DFT results

r2SCAN gives an O atom (neighbours Ga at 1.84 Å (which has 4 O), Ga at 1.88 Å (4 O), Zn at 1.96 Å (5 O); H at 2.25 Å; 2.25 Å from the defect) at interstitial H (charge 0; as H on metal; nearest metals Zn at 1.6 Å, In at 2.2 Å, Ga at 2.5 Å, Ga at 3.1 Å and Ga at 3.2 Å) in In-Ga-Zn oxide (amorphous, 1:3:2 metal atomic ratio) (remark: a learned potential made the glass; the structure isn't a minimum in HSE06; this form is never the stable one in HSE06) a one-third of the trace of the ¹⁷O hyperfine tensor of -10.7 MHz, a smallest-magnitude principal value of the ¹⁷O hyperfine tensor of 10.1 MHz, a ¹⁷O HFC tensor principal value of intermediate magnitude of 10.6 MHz and a largest-magnitude principal component of the oxygen-17 hyperfine interaction of -52.8 MHz.

r2SCAN predicts that an O atom (neighbours Ga at 1.88 Å (which has 4 O), Zn at 2.00 Å (3 O), Zn at 2.05 Å (4 O), Zn at 2.38 Å (5 O); 2.46 Å from the defect) at an O vacancy (charge +1; the missing O was bonded to 1 Ga and 3 Zn; nearest metals Zn at 1.7 Å, Zn at 1.9 Å, Zn at 2.2 Å, Zn at 2.9 Å and Ga at 2.9 Å) in In-Ga-Zn oxide (amorphous, 1:3:6 metal atomic ratio) (remark: not checked against measurements; a learned potential made the glass; this form is never the stable one in HSE06) has a one-third of the trace of the ¹⁷O hyperfine tensor of -33.2 MHz, a smallest-magnitude principal value of the ¹⁷O hyperfine tensor of -27.4 MHz, a ¹⁷O HFC tensor principal value of intermediate magnitude of -27.5 MHz and a largest-magnitude principal component of the oxygen-17 hyperfine interaction of -44.8 MHz.

LAK on r2SCAN geometries gives an O atom (neighbours Ga at 1.85 Å (which has 4 O), Zn at 1.96 Å (4 O), In at 2.07 Å (4 O); 3.66 Å from the defect) at an O vacancy holding one H (charge 0; as H on metal; the missing O was bonded to 3 In; nearest metals In at 2.0 Å, In at 2.3 Å, In at 2.5 Å, In at 3.0 Å and In at 3.5 Å) in In-Ga-Zn oxide (amorphous, 3:2:1 metal atomic ratio) (remark: not checked against measurements; a learned potential made the glass; it may ionize in a larger cell; this form is never the stable one in HSE06) a one-third of the trace of the ¹⁷O hyperfine tensor of -69.2 MHz, a smallest-magnitude principal value of the ¹⁷O hyperfine tensor of -56.7 MHz, a ¹⁷O HFC tensor principal value of intermediate magnitude of -57.3 MHz and a largest-magnitude principal component of the oxygen-17 hyperfine interaction of -93.5 MHz.

HSE06 on r2SCAN geometries predicts that an O atom (neighbours Zn at 1.88 Å (which has 4 O), Zn at 1.90 Å (4 O), In at 2.04 Å (3 O); 3.71 Å from the defect) at an O vacancy (charge +1; the missing O was bonded to 1 In and 2 Zn; nearest metals In at 1.7 Å, Zn at 2.1 Å, Zn at 2.7 Å, In at 3.6 Å and In at 3.6 Å) in amorphous In-Zn oxide (In:Zn = 5:1) (remark: not checked against measurements; a learned potential made the glass; this form is never the stable one in HSE06) has a one-third of the trace of the ¹⁷O hyperfine tensor of -25.1 MHz, a smallest-magnitude principal value of the ¹⁷O hyperfine tensor of -14.4 MHz, a ¹⁷O HFC tensor principal value of intermediate magnitude of -14.9 MHz and a largest-magnitude principal component of the oxygen-17 hyperfine interaction of -46.1 MHz.

r2SCAN gives an O atom (neighbours Ga at 1.89 Å (which has 4 O), In at 2.10 Å (4 O), In at 2.14 Å (3 O); 2.63 Å from the defect) at an O vacancy holding one H (charge 0; as H on metal; the missing O was bonded to 2 In and 1 Ga; nearest metals Ga at 1.6 Å, In at 2.3 Å, In at 3.2 Å, Ga at 3.3 Å and In at 3.6 Å) in InGaZnO4 in a low-density amorphous state at 4.75 g/cm³ (remark: not checked against measurements; a learned potential made the glass; this form is never the stable one in HSE06) a one-third of the trace of the ¹⁷O hyperfine tensor of -109 MHz, a smallest-magnitude principal value of the ¹⁷O hyperfine tensor of -97.0 MHz, a ¹⁷O HFC tensor principal value of intermediate magnitude of -98.0 MHz and a largest-magnitude principal component of the oxygen-17 hyperfine interaction of -132 MHz.

HSE06 on r2SCAN geometries gives an O atom (neighbours Ga at 1.85 Å (which has 4 O), Zn at 1.93 Å (3 O), Zn at 2.07 Å (4 O), Zn at 2.14 Å (4 O); 2.88 Å from the defect) at interstitial H (charge 0; as H on metal; nearest metals Zn at 1.7 Å, Zn at 1.9 Å, Ga at 3.1 Å, Zn at 3.4 Å and Ga at 3.6 Å) in amorphous ternary oxide containing gallium and zinc in a mole ratio of 1 to 1 (remark: a learned potential made the glass; the structure isn't a minimum in HSE06; this form is never the stable one in HSE06) a one-third of the trace of the ¹⁷O hyperfine tensor of -12.4 MHz, a smallest-magnitude principal value of the ¹⁷O hyperfine tensor of -3.2 MHz, a ¹⁷O HFC tensor principal value of intermediate magnitude of -3.4 MHz and a largest-magnitude principal component of the oxygen-17 hyperfine interaction of -30.5 MHz.

r2SCAN predicts that an O atom (neighbours Ga at 1.83 Å (which has 3 O), Zn at 1.94 Å (4 O), Zn at 1.99 Å (4 O), In at 2.53 Å (5 O); 2.96 Å from the defect) at an O vacancy (charge +1; the missing O was bonded to 1 Ga and 2 Zn; nearest metals Ga at 1.7 Å, Zn at 1.9 Å, Zn at 2.8 Å, Ga at 3.3 Å and Zn at 3.4 Å) in In-Ga-Zn oxide (amorphous, 1:1:4 metal atomic ratio) (remark: not checked against measurements; a learned potential made the glass; this form is never the stable one in HSE06) has a one-third of the trace of the ¹⁷O hyperfine tensor of -26.8 MHz, a smallest-magnitude principal value of the ¹⁷O hyperfine tensor of -14.8 MHz, a ¹⁷O HFC tensor principal value of intermediate magnitude of -15.0 MHz and a largest-magnitude principal component of the oxygen-17 hyperfine interaction of -50.6 MHz.

r2SCAN gives an O atom (neighbours Ga at 1.84 Å (which has 4 O), Ga at 1.84 Å (3 O), Zn at 2.24 Å (6 O); 3.64 Å from the defect) at an O vacancy (charge +1; the missing O was bonded to 2 Ga and 1 Zn; nearest metals Zn at 1.9 Å, Ga at 2.1 Å, Ga at 2.3 Å, Ga at 3.5 Å and Zn at 3.8 Å) in amorphous ternary oxide containing gallium and zinc in a mole ratio of 2 to 1 (remark: not checked against measurements; a learned potential made the glass; this form is never the stable one in HSE06) a one-third of the trace of the ¹⁷O hyperfine tensor of -26.8 MHz, a smallest-magnitude principal value of the ¹⁷O hyperfine tensor of -14.7 MHz, a ¹⁷O HFC tensor principal value of intermediate magnitude of -15.4 MHz and a largest-magnitude principal component of the oxygen-17 hyperfine interaction of -50.4 MHz.

LAK on r2SCAN geometries gives an O atom (neighbours Ga at 1.84 Å (which has 3 O), Ga at 1.91 Å (5 O), Ga at 1.92 Å (4 O); 2.51 Å from the defect) at an O vacancy (charge +1; the missing O was bonded to 3 Ga; nearest metals Ga at 1.7 Å, Ga at 1.9 Å, Ga at 2.1 Å, Ga at 3.0 Å and Ga at 3.5 Å) in amorphous Ga2O3 (remark: not checked against measurements; a learned potential made the glass; this form is never the stable one in HSE06) a one-third of the trace of the ¹⁷O hyperfine tensor of -61.3 MHz, a smallest-magnitude principal value of the ¹⁷O hyperfine tensor of -52.0 MHz, a ¹⁷O HFC tensor principal value of intermediate magnitude of -52.3 MHz and a largest-magnitude principal component of the oxygen-17 hyperfine interaction of -79.8 MHz.

r2SCAN predicts that an O atom (neighbours Ga at 1.89 Å (which has 4 O), Zn at 2.07 Å (5 O), In at 2.21 Å (6 O), In at 2.34 Å (4 O); 3.55 Å from the defect) at an O vacancy holding one H (charge 0; as H on metal; the missing O was bonded to 1 In and 3 Zn; nearest metals Zn at 1.7 Å, In at 1.9 Å, Zn at 2.1 Å, Zn at 2.6 Å and Zn at 3.5 Å) in In-Ga-Zn oxide (amorphous, 1:1:2 metal atomic ratio) (remark: not checked against measurements; a learned potential made the glass; it may ionize in a larger cell; this form is never the stable one in HSE06) has a one-third of the trace of the ¹⁷O hyperfine tensor of -81.0 MHz, a smallest-magnitude principal value of the ¹⁷O hyperfine tensor of -71.0 MHz, a ¹⁷O HFC tensor principal value of intermediate magnitude of -71.0 MHz and a largest-magnitude principal component of the oxygen-17 hyperfine interaction of -100 MHz.

LAK on r2SCAN geometries gives an O atom (neighbours Zn at 1.86 Å (which has 4 O), Zn at 1.95 Å (4 O), In at 2.19 Å (6 O); 2.4 Å from the defect) at interstitial H (charge 0; as H on metal; nearest metals Zn at 1.7 Å, In at 2.1 Å, Zn at 3.0 Å, Zn at 3.3 Å and In at 3.4 Å) in amorphous ternary oxide containing indium and zinc in a mole ratio of 2 to 1 (remark: a learned potential made the glass; the structure isn't a minimum in HSE06; this form is never the stable one in HSE06) a one-third of the trace of the ¹⁷O hyperfine tensor of -48.0 MHz, a smallest-magnitude principal value of the ¹⁷O hyperfine tensor of -19.0 MHz, a ¹⁷O HFC tensor principal value of intermediate magnitude of -19.0 MHz and a largest-magnitude principal component of the oxygen-17 hyperfine interaction of -105 MHz.

HSE06 on r2SCAN geometries predicts that an O atom (neighbours Ga at 1.83 Å (which has 4 O), Ga at 1.84 Å (5 O), Zn at 1.96 Å (4 O); 2.4 Å from the defect) at interstitial H (charge 0; as H on metal; nearest metals Zn at 1.9 Å, Ga at 2.2 Å, Ga at 2.8 Å, Ga at 2.9 Å and Ga at 3.0 Å) in amorphous Ga-Zn oxide (Ga:Zn = 5:1) (remark: a learned potential made the glass; this form is never the stable one in HSE06) has a one-third of the trace of the ¹⁷O hyperfine tensor of -14.0 MHz, a smallest-magnitude principal value of the ¹⁷O hyperfine tensor of -1.7 MHz, a ¹⁷O HFC tensor principal value of intermediate magnitude of -2.0 MHz and a largest-magnitude principal component of the oxygen-17 hyperfine interaction of -38.2 MHz.

r2SCAN predicts that an O atom (neighbours Ga at 1.87 Å (which has 4 O), Ga at 1.98 Å (3 O), Ga at 2.04 Å (5 O), In at 2.40 Å (6 O); 2.9 Å from the defect) at an O vacancy (charge +1; the missing O was bonded to 3 Ga; nearest metals Ga at 1.8 Å, Ga at 2.3 Å, Ga at 2.7 Å, Ga at 2.9 Å and Ga at 3.0 Å) in amorphous ternary oxide containing indium and gallium in a mole ratio of 1 to 2 (remark: not checked against measurements; a learned potential made the glass; it may ionize in a larger cell; this form is never the stable one in HSE06) has a one-third of the trace of the ¹⁷O hyperfine tensor of -101 MHz, a smallest-magnitude principal value of the ¹⁷O hyperfine tensor of -94.0 MHz, a ¹⁷O HFC tensor principal value of intermediate magnitude of -94.0 MHz and a largest-magnitude principal component of the oxygen-17 hyperfine interaction of -117 MHz.

HSE06 on r2SCAN geometries gives an O atom (neighbours Zn at 1.91 Å (which has 3 O), Zn at 1.95 Å (4 O), In at 2.12 Å (6 O); 2.74 Å from the defect) at interstitial H (charge 0; as H on metal; nearest metals Zn at 1.6 Å, Zn at 1.9 Å, In at 2.4 Å, Zn at 3.1 Å and Zn at 3.2 Å) in amorphous ternary oxide containing indium and zinc in a mole ratio of 1 to 1 (remark: a learned potential made the glass; the structure isn't a minimum in HSE06; this form is never the stable one in HSE06) a one-third of the trace of the ¹⁷O hyperfine tensor of -16.1 MHz, a smallest-magnitude principal value of the ¹⁷O hyperfine tensor of 4.8 MHz, a ¹⁷O HFC tensor principal value of intermediate magnitude of 5.2 MHz and a largest-magnitude principal component of the oxygen-17 hyperfine interaction of -58.3 MHz.

r2SCAN predicts that an O atom (neighbours Zn at 2.02 Å (which has 4 O), Zn at 2.11 Å (3 O), In at 2.21 Å (5 O), In at 2.29 Å (5 O); 2.33 Å from the defect) at an O vacancy (charge +1; the missing O was bonded to 1 In and 3 Zn; nearest metals Zn at 1.7 Å, Zn at 2.3 Å, Zn at 2.4 Å, In at 2.6 Å and Zn at 3.3 Å) in amorphous In-Zn oxide (In:Zn = 1:5) (remark: not checked against measurements; a learned potential made the glass; this form is never the stable one in HSE06) has a one-third of the trace of the ¹⁷O hyperfine tensor of -84.0 MHz, a smallest-magnitude principal value of the ¹⁷O hyperfine tensor of -67.0 MHz, a ¹⁷O HFC tensor principal value of intermediate magnitude of -68.0 MHz and a largest-magnitude principal component of the oxygen-17 hyperfine interaction of -117 MHz.

r2SCAN predicts that an O atom (neighbours Zn at 1.90 Å (which has 3 O), Zn at 1.97 Å (4 O), Ga at 2.07 Å (4 O), Zn at 2.11 Å (4 O); 2.58 Å from the defect) at an O vacancy (charge +1; the missing O was bonded to 1 Ga and 3 Zn; nearest metals Ga at 2.0 Å, Zn at 2.1 Å, Zn at 2.3 Å, Zn at 2.4 Å and Zn at 3.5 Å) in amorphous ternary oxide containing gallium and zinc in a mole ratio of 1 to 2 (remark: not checked against measurements; a learned potential made the glass; this form is never the stable one in HSE06) has a one-third of the trace of the ¹⁷O hyperfine tensor of -95.0 MHz, a smallest-magnitude principal value of the ¹⁷O hyperfine tensor of -86.0 MHz, a ¹⁷O HFC tensor principal value of intermediate magnitude of -86.0 MHz and a largest-magnitude principal component of the oxygen-17 hyperfine interaction of -114 MHz.